{"formula": "Pd5Ag2Cu", "sg": "I4/mmm", "xc": "SevenNet-0 (machine-learned potential)", "lowest Γ-point phonon frequency excluding acoustic modes (imaginary reported as negative) [cm⁻¹]": 45.73}
{"formula": "Zn5S2Se2Te", "sg": "R3m", "case": "+3% biaxial strain parallel to (10-10), zero out-of-plane strain", "xc": "Stillinger-Weber (force field)", "E(ε) − E(0) [meV/atom]": 24.71, "mean in-plane stress σ∥ (positive = tensile) [GPa]": 5.378}
{"formula": "RbKAuP", "sg": "P21/m", "xc": "rev-vdW-DF2", "E_f [eV/atom]": -0.49}
{"formula": "titanium(IV) telluride", "sg": "P63mc", "case": "+4.5% (0001) biaxial strain", "xc": "v2-sregTM", "N(E) within ~0.2 eV of EF [states/eV per atom]": 0.535}
{"formula": "HfSbBi", "sg": "P4/nmm", "xc": "HSE06 hybrid DFT", "theoretical bandgap [eV]": 0.00}
{"formula": "SrBi2TiO6", "sg": "R3", "case": "under an applied pressure of 4 GPa", "xc": "GGA-PBEsol", "lowest Γ-point phonon frequency excluding acoustic modes (imaginary reported as negative) [cm⁻¹]": 98.37, "average high-frequency dielectric constant": 6.449, "directionally averaged long-wavelength refractive index": 2.540, "birefringence (ne − no)": -0.183}
{"formula": "Cd2SSe", "sg": "I-42d", "xc": "r²SCAN+rVV10", "E_f [eV/atom]": -0.78}
{"formula": "LaFeC", "sg": "P4/nmm", "xc": "HSEsol", "V/N [Å^3/atom]": 16.8}